Computed values

The (100) face of orthorhombic Rb$_{2}$ZnH$_{4}$ (space group Pnma, #62) (top layer Rb, then H, from the bulk band edges) was studied in DFT (r2SCAN), where its ionization energy equals 4.42 eV.

The (100) face of monoclinic Sr$_{8}$PtSi$_{2}$O$_{14}$ (space group C2, #5) (top layer O, then O and Sr, from the bulk band edges) was studied in hybrid DFT (HSE06), where its ionization energy equals 5.03 eV.